Ag2ZnPbO4 (I-4) was studied in PBEsol (remark: without LO-TO splitting), where its highest phonon wavenumber at q = 0 (without LO–TO splitting) equals 516 cm^-1.